We ran r²SCAN on r²SCAN+rVV10 geometries on 2H-WS2 (P63/mmc) with V on 4.17% of the W sites (7.7×10²⁰ cm⁻³) (bulk layered crystal, periodic array of neutral dopants, at the undoped r2SCAN+rVV10 lattice, no spin-orbit coupling) (remark: the same calculation in HSE06 missed its lab check) and found that its rigid-band c-axis hole optical mass of the dopant-free host at the same carrier concentration is 0.957 mₑ and its m_opt,⊥c of the pristine host under rigid-band hole doping to the same carrier concentration is 0.728 mₑ.